Formula  Space group  Case  Method  Elastic strain energy [meV/atom]  Uniaxial tensile stress (negative in compression) [GPa]
WMoS4  P-6m2  +3.6% uniaxial strain along [0001], other dimensions held  optB88-vdW  3.129  1.334